Calculated properties

intermetallic Pd4Au in Immm, (017) surface by DFT (r2SCAN) => surface energy 1.49 J/m2